Simulation summary

Calculations on trigonal CaMg$_2$Bi$_2$ (0001) [P-3m1, no. 164] (7.6 Å thick layer) with r²SCAN yield an electron affinity (EA) of 2.76 eV. Calculations on Bi substituting for Sn (site 1 of 2) in ZrAg5Sn2 [Pmm2] (1 in 8) with PBEsol (remark: doubtful: it relaxed to a cell whose proportions differ from the given one's by over 8%) yield a near-Fermi-level density of states (DOS, window half-width ≈ 0.4 eV) of 0.443 states/eV per atom. With SevenNet-0 (machine-learned potential), we obtain for a neutral Al monovacancy (site 1 of 2) in defect chalcopyrite ZnAl$_2$Se$_4$ (pure-element reservoirs, 35-atom supercell) a defect formation energy of 4.38 eV. With revTPSS, we obtain for a 2D sheet of monoclinic ordered ZrS$_{0.5}$Se$_{1.5}$ [Cm, no. 8] (1L nanosheet) (remark: doubtful: it includes the strain energy of another functional's geometry) an E$_{form}$ of -1.45 eV/atom. With PBEsol, we obtain for O substituting for N (site 2 of 3) in HfZrTiN3 [C2] (1 in 15) a ΔE$_{sub}$ of -1.54 eV. Calculations on a neutral Te monovacancy (site 2 of 2) in trigonal Zn$_6$SSe$_3$Te$_2$ [P3m1, no. 156] (pure-element reservoirs, 36-atom supercell) with vdW-DF-cx (remark: doubtful: it includes the strain energy of another functional's geometry) yield a defect formation energy of 3.41 eV. Calculations on RhCo [P-6m2] with PBEsol yield a near-Fermi-level density of states (DOS, window half-width ≈ 0.2 eV) of 1.146 states/eV per atom, an average Fermi velocity of 3.488 10⁵ m/s, a spin polarization around the Fermi energy of -18.73 % and a maximum local spin moment of 1.944 Bohr magnetons. Measurements on bulk ZrO2 (tetragonal, P42/nmc) find a band gap of 5.8 eV. Calculations on t-ZrO$_2$ (100) (7.2 Å thick layer) with PBE0@PBE yield a theoretical energy band gap of 6.07 eV. Calculations on tetragonal Ag$_{12}$In$_2$GaSn [I4/mmm, no. 139] with PBEsol yield an E$_{form}$ of -0.04 eV/atom. With PBE, we obtain for trigonal CrMnTe$_2$ [P-3m1, no. 164] a volume per atom of 22.6 Å3/atom. With LDA, we obtain for a (001) slab of TiO$_2$ (about 9 Å thick, with sulfur in place of the outermost oxygen) an ionization energy of 6.34 eV. Calculations on α-MoSi$_2$ with LDA yield a near-Fermi-level density of states (DOS, window half-width ≈ 0.2 eV) of 0.085 states/eV per atom.